DFT results

When In2Ti6N (#164) is calculated with DFT-LDA, the electronic DOS in a window of about ±0.2 eV centered on the Fermi energy is 1.252 states/eV per atom.
When Ga2AlTl3Se4Te2 (#8) is calculated with PBEsol0, the calculated band gap is 0.78 eV.
We ran DFT (r2SCAN) on a lanthanum substitutional on vanadium in tetragonal rutile VO2 (1 in 8) and found that its electronic DOS in a window of about ±0.4 eV centered on the Fermi energy is 0.169 states/eV per atom, its DOS spin polarization near E_F is 94.98 %, its total magnetization of the cell is 6 μ_B and its max. atomic spin moment m_s is 1.546 μ_B.
When AlFe3Si2(110) (#123) (3.9 Å film) is calculated with HSE12s, the magnetization M is 1.38 Bohr magnetons per atom.